Relaxed structures from a DFT study of Sc on Zr's site next to a vacancy of O in ZrO2 (P21/c); on the O site with 3 Zr at a mean 2.09 Å

They can include metastable forms, forms that only their symmetry keeps from distorting, and reference structures, such as a clean host or a free molecule. Many lattices were held, and may come from another functional. Learned potentials proposed many of the starting structures, and made any amorphous part.

A supercell with the defect (95 O, 1 Sc and 47 Zr atoms, charge +2, net moment 1 μB), relaxed in HSE06:
143
Lattice="-4.2917 -10.4497 -5.2508 4.2917 -10.4497 5.2508 -11.1685 5.2249 5.2802" pbc="T T T"
Zr -3.375 -10.225 -3.736
O -4.95 -9.112 -2.759
O -4.502 -11.793 -2.499
O -4.489 -6.576 -2.503
O -7.729 -9.51 -1.908
O -2.587 -4.237 -1.854
O -2.634 -14.818 -1.806
O -2.618 -9.542 -1.847
Zr -6.052 -10.659 -1.53
Zr -6.07 -5.485 -1.535
Zr -3.821 -13.287 -1.086
Zr -8.967 -8.068 -1.089
Zr -3.808 -8.055 -1.095
O -2.087 -17.506 -0.887
O -2.115 -12.177 -0.794
O -7.26 -12.128 -0.786
O -12.396 -6.949 -0.765
O -7.27 -6.933 -0.765
O -2.104 -6.91 -0.753
O -0.176 -19.63 -0.116
O -5.384 -14.416 -0.106
O -0.215 -14.402 -0.13
O -10.527 -9.184 -0.099
O -5.35 -9.184 -0.121
O -0.237 -9.191 -0.11
O -5.385 -3.967 -0.131
O -10.533 -3.95 -0.095
O -0.239 -3.946 -0.121
O -4.917 -11.722 0.133
O -10.069 -6.497 0.148
O -4.931 -6.499 0.129
O -3.023 -3.495 0.734
O -3.059 -13.963 0.809
O -8.171 -8.778 0.769
O -2.997 -8.744 0.798
O -13.334 -3.508 0.822
O -8.192 -3.53 0.795
Zr -1.318 -18.111 1.072
Zr -1.366 -12.867 1.094
Zr -6.486 -12.825 1.114
Zr -11.63 -7.623 1.127
Zr -6.494 -7.616 1.118
Zr -1.327 -7.594 1.09
Zr -11.642 -2.389 1.134
Zr -6.514 -2.39 1.123
Zr -1.289 -2.425 1.136
Zr 0.895 -10.352 1.412
Zr 0.912 -15.448 1.521
Zr -9.389 -10.234 1.541
Zr -4.229 -10.225 1.534
Zr -4.25 -4.991 1.514
Zr 0.929 -5.009 1.531
Zr -4.254 0.209 1.516
Zr -4.254 -15.445 1.564
Zr -9.399 -5.01 1.555
O -2.561 -16.64 1.809
O -2.502 -11.32 1.837
O -2.554 -6.117 1.833
O -2.534 -0.933 1.776
O -7.69 -11.362 1.874
O -7.714 -6.168 1.897
O -12.843 -6.127 1.855
O -7.699 -0.91 1.863
O -0.674 -14.36 2.501
O -5.808 -14.319 2.529
O -10.962 -9.129 2.53
O -5.784 -9.1 2.521
O -10.962 -3.888 2.538
O -5.816 -3.876 2.506
O -0.653 -3.867 2.514
O -5.812 1.335 2.53
O -0.279 -9.158 2.65
O -0.211 -11.826 2.723
O -5.362 -17.019 2.765
O -10.503 -11.799 2.769
O -5.338 -11.777 2.767
O -10.515 -6.579 2.771
O -5.355 -6.552 2.765
O -0.263 -6.541 2.752
O -10.517 -1.35 2.787
O -5.354 -1.332 2.755
O -8.627 -14.771 3.439
O -3.469 -14.781 3.411
O -8.597 -9.505 3.416
O -3.424 -9.51 3.416
O -8.629 -4.31 3.441
O -3.477 -4.282 3.383
O -8.631 0.877 3.446
Zr -12.066 -10.675 3.739
Zr -6.91 -10.662 3.749
Zr -1.768 -10.682 3.746
Zr -12.096 -5.45 3.725
Zr -1.825 -5.412 3.727
Zr -6.919 -15.892 3.76
Zr -6.92 -5.435 3.754
Zr -12.073 -0.206 3.752
Zr -6.925 -0.232 3.755
Zr 0.399 -13.316 4.14
Zr -9.804 -13.272 4.177
Zr -4.68 -13.285 4.167
Zr -9.814 -8.068 4.169
Zr -4.679 -8.046 4.164
Zr -9.829 -2.839 4.187
Zr -4.68 -2.808 4.16
Zr -9.8 2.373 4.18
Zr 0.358 -7.889 4.264
O -2.964 -12.158 4.467
O -8.124 -12.129 4.508
O 2.026 -11.853 4.495
O -2.973 -6.917 4.49
O -8.126 -1.738 4.504
O -8.185 -6.835 4.604
O -6.231 -3.945 5.145
O -6.257 -9.154 5.157
O -1.132 -9.164 5.169
O -10.974 -11.716 5.398
O -5.78 -11.714 5.397
O -0.647 -11.725 5.37
O -10.964 -6.51 5.371
O -5.8 -6.488 5.393
O -0.641 -6.503 5.39
O -10.93 -1.272 5.415
O -5.787 -1.273 5.39
O -10.929 3.907 5.402
O 1.305 -8.868 5.862
O -3.888 -3.51 6.033
O -9.056 -8.726 6.069
O -3.929 -8.734 6.069
O -9.051 -3.583 6.145
O -9.059 1.706 6.081
Zr -7.353 -7.602 6.407
Zr -2.247 -7.63 6.403
Zr -7.346 -2.408 6.384
Zr -5.117 -10.235 6.802
Zr -5.081 -4.992 6.78
O -8.566 -11.349 7.14
O -3.389 -6.108 7.108
O -8.545 -0.9 7.102
O -8.616 -6.119 7.379
O -6.675 -9.114 7.785
O -6.662 -3.893 7.784
O -6.14 -6.598 8.001
Sc -7.48 -5.451 9.022
